DFT results

compound; space group; observed; theory; remark; bulk modulus B [GPa]
Fe2Co2Ni; C2/m; -; MEAM (force field); -; 227
cubic AlAs; -; bulk modulus 77 GPa (zincblende); PBEsol; -; 72
CoPtNi6Si8; Pm; -; PET-OMat-S (machine-learned potential); -; 171
SnCSi22; P1; -; MACE-MPA-0 (machine-learned potential); -; 75
InGaSeTe; C2; -; MACE-MPA-0 (machine-learned potential); -; 13
Y2GeI2; C2/m; -; PBE+D3(BJ); -; 27
Cs2PbSnCl6; Fm-3m; -; PET-MAD-S 1.6 (machine-learned potential); -; 24
In2Te5; I4/m; -; PBEsol; -; 20
Ti4Ni4PtGeSi2; Pm; -; PET-OMat-S (machine-learned potential); -; 166
AgFeAs; P4/nmm; -; PBE; -; 115
PdSeS; P21/c; -; MACE-MPA-0 (machine-learned potential); doubtful: it relaxed to a cell whose proportions differ from the given one's by over 8%; 31
TiNb3C2N2; P-6m2; -; r2SCAN; -; 305